Within HSE06 hybrid DFT, LaCu2BiO2Te2 (P4mm) is found to have a calculated Eg of 0.68 eV.